Simulation summary

1. orthorhombic BaMg2Pd (No. 63): r²SCAN net spin moment 0.0 μ_B/atom
2. ScZr2N3 (P-3m1): r²SCAN theoretical density 6.30 g/cm³, energy above the convex hull of competing phases 12 meV per atom, energy of cohesion 7.00 eV per atom, density of states at the Fermi level 0.26 per eV per atom